When Na2BiSbO6 (R3) is calculated with DFT (PBE), the m$_{e}$* is 0.42 m₀.